When an interstitial lithium atom in CsOH·2H2O (Pca21) is calculated with r2SCAN with HSE06 band edges (remark: further charges may be stable), the transition level above valence band (+1/0) is 4.82 eV and the transition level below conduction band (+1/0) is 1.61 eV.
We ran DFT (r2SCAN) on a dilute Cu solute in L12 Mn3Ge (Pm-3m) (remark: it replaces Mn; with a chemical potential of -0.05 eV for the replaced atom) and found that its heat of solution from its element is 0.22 eV.
When the (111) surface plane of C15 TiCr2 (terminated by Ti over Cr and, on the other side, terminated by 3 Cr over Ti) is calculated with DFT (r2SCAN), the mean surface energy is 3.41 J/m² and the mean tensile surface stress averaged over directions is 1.8 N/m.
When Sc on Zr's site next to Ti on Zr's site in monoclinic ZrO2 (P21/c) is calculated with PBE0, the binding energy (positive if they attract) (Sc_Zr(0) + Ti_Zr(0) → Sc_Zr–Ti_Zr(0)) is 0.08 eV, the binding energy (positive if they attract) (Sc_Zr(-1) + Ti_Zr(0) → Sc_Zr–Ti_Zr(-1)) is 0.10 eV and the binding energy (positive if they attract) (Sc_Zr(-1) + Ti_Zr(-1) → Sc_Zr–Ti_Zr(-2)) is -0.16 eV.